Calculated properties

## WMoO6 (Pmma), +2% biaxial strain in the (100) plane
GGA-PBE results
longest distance from O to its first shell of neighbours: 1.948 Å
strain normal to the (100) plane: -0.233 %

## Sc<sub>2</sub>TiSiO<sub>7</sub> (Cm), (001)-plane biaxial strain: -3.6%
GGA-PBE results
longest distance from O to its first shell of neighbours: 2.079 Å
strain normal to the (001) plane: 3.831 %

## LiMnO<sub>2</sub> (lithium manganese(III) oxide) (Fddd)
GGA-PBEsol results
longest distance from O to its first shell of neighbours: 2.320 Å

## Ta2NbWO8 (Imm2), +0.8% biaxial strain in the (001) plane
GGA-PBEsol results
longest distance from O to its first shell of neighbours: 2.121 Å
strain normal to the (001) plane: -0.863 %

## Ruddlesden–Popper Li<sub>2</sub>SrNb<sub>2</sub>O<sub>7</sub> (Cmcm)
GGA-PBE results
longest distance from O to its first shell of neighbours: 2.202 Å

## Ta<sub>2</sub>O<sub>5</sub> (tantalum(V) oxide) (Cmmm), +1.6% strain applied along the [010] axis
GGA-PBEsol results
longest distance from O to its first shell of neighbours: 2.227 Å
mean transverse strain: -0.456 %

## monoclinic nickel(II) tungstate, (100)-plane biaxial strain: -3%
GGA-PBEsol results
longest distance from O to its first shell of neighbours: 2.085 Å
strain normal to the (100) plane: 3.504 %

## Hf<sub>3</sub>ZrO<sub>8</sub> (C2/m), (001)-plane biaxial strain: -2%
DFT-LDA results
longest distance from O to its first shell of neighbours: 2.070 Å
strain normal to the (001) plane: 2.584 %

## MgZnO2 (Pmc21), -1% uniaxial strain along [100]
GGA-PBEsol results
longest distance from O to its first shell of neighbours: 1.982 Å
mean transverse strain: 0.367 %

## Mg<sub>2</sub>GaAl<sub>3</sub>O<sub>8</sub> (Cm), -1.2% strain applied along the [010] axis
GGA-PBEsol results
longest distance from O to its first shell of neighbours: 2.073 Å
mean transverse strain: 0.455 %

## YNbO<sub>4</sub> (yttrium niobate) (P2<sub>1</sub>), P = 6 GPa
GGA-PBEsol results
longest distance from O to its first shell of neighbours: 2.340 Å
change in volume: -4.387 %

## rhombohedral BiAlO<sub>3</sub>, +2.4% strain along the [0001] axis, no transverse cell relaxation
GGA-PBEsol results
remark: doubtful
longest distance from O to its first shell of neighbours: 1.996 Å

## BaSrZr<sub>2</sub>O<sub>6</sub> (Pmm2)
r2SCAN meta-GGA results
longest distance from O to its first shell of neighbours: 2.115 Å

## In2GeSiO7 (Cm), -1.2% biaxial strain in the (010) plane
GGA-PBE results
longest distance from O to its first shell of neighbours: 1.772 Å
strain normal to the (010) plane: 1.361 %

## wolframite-type scandium tantalate, (100)-plane biaxial strain: +1.6%
GGA-PBEsol results
longest distance from O to its first shell of neighbours: 2.164 Å
strain normal to the (100) plane: -1.789 %

## NbRu<sub>3</sub>O<sub>8</sub> (Cmmm)
GGA-PBE results
longest distance from O to its first shell of neighbours: 2.065 Å

## SrPbGeO<sub>4</sub> (P2<sub>1</sub>2<sub>1</sub>2<sub>1</sub>), (010)-plane biaxial strain: +1.5%
GGA-PBE results
longest distance from O to its first shell of neighbours: 1.804 Å
strain normal to the (010) plane: -0.867 %

## MoCrO<sub>4</sub> (Cmm2)
GGA-PBE results
longest distance from O to its first shell of neighbours: 2.009 Å

## CuSnO<sub>2</sub> (Imma), (100)-plane biaxial strain: +2%
GGA-PBEsol results
longest distance from O to its first shell of neighbours: 1.938 Å
strain normal to the (100) plane: -0.654 %

## SiGe3O8 (Immm)
GGA-PBE results
longest distance from O to its first shell of neighbours: 1.955 Å

## HfGeO<sub>4</sub> (hafnium germanate) (Cmmm), (001)-plane biaxial strain: +1.5%
DFT-LDA results
longest distance from O to its first shell of neighbours: 2.105 Å
strain normal to the (001) plane: -0.916 %

## KHAs<sub>2</sub>O<sub>6</sub> (P2<sub>1</sub>/c), (100)-plane biaxial strain: +3.6%
GGA-PBE results
longest distance from O to its first shell of neighbours: 1.953 Å
strain normal to the (100) plane: -2.488 %

## BaTiO<sub>3</sub> (barium titanium oxide) (Amm2), (001)-plane biaxial strain: +0.5%
GGA-PBE results
longest distance from O to its first shell of neighbours: 2.015 Å
strain normal to the (001) plane: -0.239 %

## Ti<sub>3</sub>NbO<sub>8</sub> (P2/m), (100)-plane biaxial strain: -1.5%
GGA-PBE results
remark: doubtful
longest distance from O to its first shell of neighbours: 2.034 Å